DFT results

BaSrPt2Ga3 (space group No. 8)
functional: r2SCAN
mass density: 8.570 g/cm³
average nearest-neighbor distance: 2.763 angstrom
a: 11.62 angstrom
b: 4.174 angstrom
c-axis length: 7.698 angstrom
β (conventional cell): 121.2 deg

HfTa3 (space group No. 225)
functional: SevenNet-l3i5 (machine-learned potential)
ΔHf: 0.1 eV per atom